Compound  Symmetry  System  Theory  net μ_spin per cell [Bohr magnetons]  Largest single-site spin moment (m_max) [Bohr magnetons]
CaLa2RuO6  P21/c, No. 14  substitutional silver on the calcium site (Ag_Ca), 1 of 4 replaced  r2SCAN+D3(BJ)-ATM  9  1.488